Formula & Symmetry & Method & Result \\
\hline
La2Ni3CuSn4 & P-4m2 & DFT (r2SCAN) & magnitude of CQ(Cu) 2.94 MHz; highest NQR transition frequency for Cu 1.47 MHz \\
Mn2FeZnN & P4/mmm & DFT (r2SCAN) & magnitude of CQ(N) 0.540 MHz; highest NQR transition frequency for N 0.475 MHz \\
SrB2O2(OH)4 & C2/c & DFT (r2SCAN) & magnitude of CQ(B) 0.372 MHz; highest NQR transition frequency for B 0.209 MHz \\
ZrMnAl2 & Cmcm & DFT (r2SCAN) & magnitude of CQ(Mn) 27.2 MHz; highest NQR transition frequency for Mn 7.24 MHz; Al-site Vzz 1.68 ×10²¹ V/m²; ηQ(Al) 0.11; magnitude of CQ(Al) 5.95 MHz; highest NQR transition frequency for Al 1.78 MHz \\
ZrCuAl & P-62m & DFT (r2SCAN) & magnitude of CQ(Al) 3.32 MHz; highest NQR transition frequency for Al 0.973 MHz \\
Ba3BiSb2O9 & P-3m1 & DFT (r2SCAN) & magnitude of CQ(Sb) 52.0 MHz; highest NQR transition frequency for Sb 15.6 MHz \\
V2RuGe & P2_1/m & DFT (r2SCAN) & magnitude of CQ(Ge) 14.3 MHz; highest NQR transition frequency for Ge 2.28 MHz \\
Zn3MnS4 & P-43m & DFT (r2SCAN) & magnitude of CQ(Mn) 0.210 MHz; highest NQR transition frequency for Mn 0.063 MHz; S-site Vzz -3.23 ×10²¹ V/m²; ηQ(S) 0.01; magnitude of CQ(S) 5.43 MHz; highest NQR transition frequency for S 2.71 MHz \\
ScHf2NbCo8 & R3m & DFT (r2SCAN) & magnitude of CQ(Nb) 11.8 MHz; highest NQR transition frequency for Nb 1.97 MHz \\
cubic NiAs2 & - & DFT (r2SCAN) & magnitude of CQ(As) 48.5 MHz; highest NQR transition frequency for As 24.3 MHz \\
HfTi6Mn2 & C2/m & DFT (r2SCAN) & magnitude of CQ(Mn) 17.0 MHz; highest NQR transition frequency for Mn 5.03 MHz \\
RbBa2Cr2Cl11 & I4/mmm & r2SCAN+U+rVV10 & magnitude of CQ(Ba) 16.7 MHz; highest NQR transition frequency for Ba 8.36 MHz; Cr-site Vzz 1.63 ×10²¹ V/m²; ηQ(Cr) 0.00; magnitude of CQ(Cr) 5.90 MHz; highest NQR transition frequency for Cr 2.95 MHz \\
CaNiAs2 & Cmcm & DFT (r2SCAN) & magnitude of CQ(Ni) 9.55 MHz; highest NQR transition frequency for Ni 4.84 MHz \\
ordered Ba0.5Sr0.5Cu5 & Pmmm & DFT (r2SCAN) & magnitude of CQ(Sr) 56.0 MHz; highest NQR transition frequency for Sr 9.33 MHz \\
CoN2Se2 & C2/m & r2SCAN+rVV10 & magnitude of CQ(N) 5.67 MHz; highest NQR transition frequency for N 4.26 MHz; Se-site Vzz -19.4 ×10²¹ V/m²; ηQ(Se) 0.01 \\
VRuP2 & Pmc21 & DFT (r2SCAN) & magnitude of CQ(Ru) 77.0 MHz; highest NQR transition frequency for Ru 21.6 MHz \\